DFT results

WC predicts that the (100) surface of CoNiAl2 (Pmma) (8.1 Å film) has a calculated band gap Eg of 0.00 eV.
PBEsol predicts that a (010) slab of AuCuSn2 (Imm2) (15.8 Å thick layer) has a mean NN distance of 2.631 angstrom, a film thickness (nucleus to nucleus) of 15.46 angstrom and a closest atom–atom distance of 2.458 angstrom.
LAK gives a (111) slab of cubic argentous oxide (5.6 Å thick layer) a calculated minimum direct band gap of 0.845 eV. When bulk Ag2O (Pn-3m) is measured, the band gap is 1.4 eV (direct, approximate).
PBEsol predicts that Pb substituting for Sb in a sheet of InSbTe3 (14.3% Pb) has an out-of-plane distance between the outermost atoms of 7.181 angstrom, an average nearest-neighbor distance at the 6-coordinate dopant site of 3.169 angstrom and a relative variation of the area per atom of -0.552 %.
PBEsol gives NbSiC2 (P63mc) a density of states N(E) averaged over approximately EF ± 0.2 eV of 0.418 states/eV per atom.
LDA gives a (11-20) slab of ordered ZnSe0.5Te0.5 (R3m) (4.1 Å thick layer) an ionization potential of 5.81 eV.
MS2 predicts that a sheet of ordered In0.75Ga0.25S (remark: doubtful: the cell and its end members may not have kept one structure) has an alloy formation energy referenced to the corresponding InS and GaS sheets of 14.91 meV/atom.
r2SCAN+rVV10 gives NbSiAs (P4/nmm) a density of states N(E) averaged over approximately EF ± 0.4 eV of 0.221 states/eV per atom.